Calculated properties

According to DFT (r2SCAN), AgAuSe (Cmcm) has an electron density of states mass of 0.46 m_e, an effective density of conduction states at 300 K of 7.7e+18 per cm³, a distance to the next conduction band of 0.59 eV, a hole mass of 0.60 m_e, a hole density of states mass of 0.82 m_e and an effective density of valence states at 300 K of 1.9e+19 per cm³.